First-principles data

HSE06 hybrid DFT predicts that Ba<sub>2</sub>SiS<sub>2</sub>Se<sub>2</sub> [#11] has a computed band gap of 3.69 eV.
r2SCAN meta-GGA predicts that ZnLi<sub>2</sub>SiSe<sub>2</sub>S<sub>2</sub> [#5] has a volume of 21.0 Å³ per atom.
mBEEF predicts that Ca<sub>4</sub>Sr<sub>2</sub>TeSe<sub>5</sub> [#12] has a hole mass (harmonic mean over directions) of 0.543 m_e.
GGA-PBEsol gives Bi<sub>3</sub>Cd<sub>2</sub>Mg<sub>2</sub>Li<sub>4</sub>Sb [#42] a formation energy of -0.37 eV per atom.
PBEsol+SOC predicts that CrIr$_2$Ru$_4$Ti [Cmmm] has a computed band gap of 0.00 eV.
GGA-PBEsol predicts that Au2GeSe3 [Imm2] has a lowest optical phonon at the zone centre (negative if imaginary) of -29.35 cm⁻¹.
r2SCAN meta-GGA predicts that LuAsTe [#129] has a formation energy of -1.19 eV per atom.
DFT-LDA predicts that RbAuSe (rubidium gold selenide) [#63] (on the lattice of CsAuSe) has a mean electron effective mass of 0.36 electron masses.
GGA-PBEsol predicts that Mg3HgSe4 [Cmmm] has a formation energy of -0.92 eV per atom.
r2SCAN meta-GGA gives Cu<sub>2</sub>InGaSe<sub>4</sub> (copper indium gallium selenide) [#82] a computed band gap of 0.31 eV.
HSE06+D3(BJ) predicts that As<sub>3</sub>PTe<sub>6</sub> [#6] has a formation energy of 0.05 eV per atom.
GGA-PBEsol gives TaNbCo<sub>2</sub>Si<sub>2</sub> (tantalum niobium cobalt silicide) [#115] (+1.5% biaxial strain in the (001) plane, other dimensions held) an energy relative to the unstrained cell of 9.765 meV/atom and a mean in-plane stress, positive in tension of 7.002 GPa.